## Ir3Pt [Pm-3m]
WC results
remark: doubtful
mean Fermi velocity: 4.645 10⁵ m/s